Al3N2As (Cmc21) by DFT (LDA) (remark: doubtful) → hole mass (harmonic mean over directions) 0.901 m_e
CrPSe₄ (C2/m) by rev-vdW-DF2 → energy of formation -0.2 eV per atom
C4H21NO6 (P21/m), at 0.5 GPa by rVV10 → mean electron mass 0.87 electron masses
Zn2GaMg (Pmma) by DFT (PBEsol) → density 5.739 g/cm³, mean distance to the nearest neighbour 2.728 Å, lattice constant a 4.029 Å, lattice constant b 4.018 Å, lattice constant c 8.036 Å, mean distance from the Mg site to its 12 nearest neighbours 2.913 Å